- AlWNb2C2 (P63mc), neutral V_C defect (next to 3 Nb and 3 W), supercell of 48 atoms: HSE12s DOS near EF (about ±0.4 eV) 0.303 states/eV per atom
- CrTi2Zr2N5 (I4mm), neutral V_Ti defect (site 1 of 2), supercell of 50 atoms: HSE12s (remark: not the ground state) maximum site-projected spin moment 3.080 Bohr magnetons
- Pt3MnO6 (Cmmm), neutral V_Pt defect (6-fold site), supercell of 30 atoms: r2SCAN (remark: not the ground state) mean radial shift ⟨Δr⟩ of the defect's first neighbours (negative if inward) 0.271 Å, largest displacement of a host atom 0.467 Å
- Rh4MoZr5 (P4/mmm): HSE12s DOS near EF (about ±0.2 eV) 0.643 states/eV per atom
- Zn5Ni2La, (010) thin film, approximately 7 Å thick, indexed in the ordered unit cell, with Mg on the outermost Zn sites: PBEsol DOS near EF (about ±0.2 eV) 0.599 states/eV per atom
- L10 IrNb: HSE06 DOS near EF (about ±0.4 eV) 0.660 states/eV per atom
- Ti3GaC (C2/m): PBEsol bulk elastic modulus 148 GPa
- AlNiNO (101) surface (P4/nmm), 6.3 Å slab: LDA VBM depth below vacuum 4.58 eV
- Au5In2Sb2 (P-3m1): BEEF-vdW (remark: doubtful: it includes the strain energy of another functional's geometry) formation energy per atom -0.03 eV atom⁻¹
- TaZrHfTe2Se4 (Cm): r2SCAN+rVV10 DOS near EF (about ±0.4 eV) 0.396 states/eV per atom, alloy formation enthalpy from the Cm parent compounds HfZrTaTe6 and HfZrTaSe6 15.83 meV atom⁻¹
- 2H-Si (10-11) surface, H-terminated 10.3 Å slab: HSE12s VBM depth below vacuum 5.02 eV
- ordered InTe0.5Se0.5 (Cm), As_Se defect, on 1 of 9 sublattice sites: r2SCAN0 (remark: doubtful) total spin moment per cell 1 Bohr magnetons